According to AM05, monoclinic V₂Nb₂N₅ (Cm) (remark: doubtful: it includes the strain energy of another functional's geometry) has an energy of mixing from Nb4N5 and V4N5 in the I4/m structure of 39.53 meV/atom.